Computed values

With r²SCAN, we obtain for WAs2 (tungsten arsenide) (No. 12) (biaxial ε∥ = +2.4%, (100) plane) a longest distance from As to its first shell of neighbours of 2.973 Å and a strain normal to the (100) plane of -1.524 %.